Calculated properties

Formula & System & Method & Remark & Electron-impact ionization rate coefficient (Maxwellian electrons, kT = 2 eV) [m³/s] & Electron-impact ionization rate coefficient (Maxwellian electrons, kT = 3 eV) [m³/s] & Electron-impact ionization rate coefficient (Maxwellian electrons, kT = 5 eV) [m³/s] & Electron-impact ionization rate coefficient (Maxwellian electrons, kT = 10 eV) [m³/s] \\
\hline
gaseous C2HF & name: fluoroacetylene & binary-encounter-Bethe (BEB) theory on G0W0 levels//ωB97X-D3(BJ) & not checked against measurements & 8.2e-17 & 7.5e-16 & 5.3e-15 & 3e-14 \\
gaseous IrMe2 & name: dimethyliridium & binary-encounter-Bethe (BEB) theory on G0W0 levels//ωB97X-D3(BJ) & not checked against measurements & 9.8e-16 & 5.8e-15 & 2.9e-14 & 1.3e-13 \\
gaseous SiH(OEt)3 & name: triethoxysilane & binary-encounter-Bethe (BEB) theory on G0W0 levels//ωB97X-D3(BJ) & not checked against measurements & 3.5e-16 & 3.5e-15 & 2.7e-14 & 1.6e-13 \\
gaseous V(O)H & name: hydridooxovanadium & binary-encounter-Bethe (BEB) theory on G0W0 levels//ωB97X-D3(BJ) & not checked against measurements & 2.7e-16 & 1.9e-15 & 1.1e-14 & 4.9e-14 \\